[r²SCAN+SOC] PtAg15 (space group P-6m2): electronic density of states near the Fermi level (within about 0.4 eV) = 0.288 states/eV per atom
[PBEsol] Pd10InHgSe2 (space group I4/mmm, tetragonal), -1% equibiaxial strain in (001): electronic density of states near the Fermi level (within about 0.4 eV) = 0.353 states/eV per atom, E_strained − E_unstrained = 1.278 meV per atom, mean in-plane stress σ∥ (positive = tensile) = -1.320 GPa
[r²SCAN] Y8CoAg2 (space group C2/m, monoclinic), uniaxially strained by +0.75% along [001]: electronic density of states near the Fermi level (within about 0.4 eV) = 0.870 states/eV per atom, E_strained − E_unstrained = 0.261 meV per atom, uniaxial stress (tension positive) = 0.434 GPa
[r²SCAN] Co3Pt4Cu5 (space group P3m1, trigonal), uniaxially strained by -0.75% along [11-20]: electronic density of states near the Fermi level (within about 0.4 eV) = 0.644 states/eV per atom, DOS spin polarization near EF = -30.17 %, maximum local spin moment = 2.098 μ_B, E_strained − E_unstrained = 0.645 meV per atom, uniaxial stress (tension positive) = -2.238 GPa
[PBEsol] ZrPtGe (space group Pnma, orthorhombic): electronic density of states near the Fermi level (within about 0.4 eV) = 0.286 states/eV per atom, Voigt–Reuss–Hill shear modulus = 91.80 GPa, Young's modulus (Voigt–Reuss–Hill average) = 236.7 GPa, Poisson's ratio (Voigt–Reuss–Hill average) = 0.289, polycrystalline P-wave velocity = 5.116 km/s, polycrystalline shear wave velocity = 2.785 km/s
[TASK] Sb6SeS5 (space group P1), at 1 GPa: electronic density of states near the Fermi level (within about 0.4 eV) = 0.071 states/eV per atom
[PBEsol] Ag10Te4SeS (space group C2, monoclinic), 3 GPa: electronic density of states near the Fermi level (within about 0.4 eV) = 0.334 states/eV per atom
[GFN1-xTB (tight binding)] SnPt3Se8 (space group P-3m1) (remark: doubtful: it relaxed to a cell whose proportions differ from the given one's by over 8%): electronic density of states near the Fermi level (within about 0.4 eV) = 0.432 states/eV per atom
[PBEsol] InCr4NiSe8 (space group F-43m, cubic), +2.25% strain along [001], no Poisson relaxation (remark: doubtful): electronic density of states near the Fermi level (within about 0.4 eV) = 0.419 states/eV per atom, DOS spin polarization near EF = 70.55 %, maximum local spin moment = 2.877 μ_B, E_strained − E_unstrained = 3.433 meV per atom, uniaxial stress (tension positive) = 2.373 GPa
[r²SCAN+rVV10] Hf3TiC2S2 (space group P-3m1): electronic density of states near the Fermi level (within about 0.4 eV) = 0.214 states/eV per atom
[PBEsol] MnFeCo3Ni3 (space group C2/m, monoclinic): electronic density of states near the Fermi level (within about 0.4 eV) = 1.216 states/eV per atom, DOS spin polarization near EF = -6.32 %, maximum local spin moment = 2.703 μ_B
[PBEsol] Zn5CrNi2O8 (space group P4/mmm): electronic density of states near the Fermi level (within about 0.4 eV) = 0.234 states/eV per atom, DOS spin polarization near EF = -43.15 %, maximum local spin moment = 2.786 μ_B